Computed values

Calculations on MnCuZn6 (P4/mmm) (+1% biaxial strain in the (001) plane) with PBEsol (remark: doubtful: it relaxed to a cell whose proportions differ from the given one's by over 8%) yield a lowest ω_opt(Γ) (< 0 if imaginary) of 111.9 cm⁻¹.